Computed values

At the r2SCAN meta-GGA level, NbTa3 [Immm] (at 8 GPa) (remark: without LO-TO splitting) shows a highest optical phonon frequency at Γ of 206 cm-1.
According to MACE-MPA-0 (machine-learned potential), Mn4Pd3Ni [P4/mmm] (remark: without LO-TO splitting) has a highest optical phonon frequency at Γ of 238 cm-1.
According to SevenNet-0 (machine-learned potential), YZn3Sb3 [P63/mmc] (remark: without LO-TO splitting) has a highest optical phonon frequency at Γ of 197 cm-1.
According to AM05, CrAs2 [P63/mmc] has a mean atomic volume of 16.7 Å3/atom.
According to r2SCAN meta-GGA, orthorhombic BaAgZn2Ga [Imm2, #44] (at p = 2 GPa) (remark: without LO-TO splitting) has a highest optical phonon frequency at Γ of 182 cm-1.
At the DFT (PBEsol) level, Ti2RuZn [P4/mmm] (+2% uniaxial strain along [001]) (remark: without LO-TO splitting) shows a highest optical phonon frequency at Γ of 303 cm-1.
According to PBEsol+DMFT, orthorhombic Sr2Cu3O5 [Cmmm, #65] has a highest long-lived on-site d-electron moment in the paramagnetic (PM) phase of 0.347 μB, a largest instantaneous d-shell moment m_inst of 0.907 μB and a quasiparticle mass renormalization of 3.179.
At the r2SCAN meta-GGA level, orthorhombic ordered Ga0.2Al0.8N [Imm2, #44] (+1% uniaxial strain parallel to [100]) shows a unit-cell edge length a of 3.139 Å, a lattice constant b of 15.56 Å, a c-axis lattice parameter of 4.366 Å, a volumetric mass density of 3.857 g/cm^3, an average nearest-neighbor distance of 1.894 Å and a shortest bond length from Ga to its first coordination sphere of 1.948 Å.
According to DFT (PBEsol), cubic ScMoV4 [F-43m, #216] (remark: without LO-TO splitting) has a highest optical phonon frequency at Γ of 332 cm-1.
At the r2SCAN meta-GGA level, HfZrV10 [C2/m] (-0.8% biaxial strain in the (001) plane) shows a unit-cell edge length a of 8.915 Å, a lattice constant b of 6.118 Å, a c-axis lattice parameter of 6.854 Å, a volumetric mass density of 7.321 g/cm^3, an average nearest-neighbor distance of 2.525 Å and a shortest bond length from Zr to its first coordination sphere of 2.703 Å.
According to HSE06 hybrid DFT, tetragonal Ga2SbSe [P4/mmm, #123] has a theoretical band gap of 0.00 eV.
According to PET-OMat-S (machine-learned potential), cubic Li3Ga [Fm-3m, #225] (-2.4% (110) biaxial strain) has a lowest optical-branch frequency at the BZ center (negative for an imaginary mode) of 203.4 cm-1.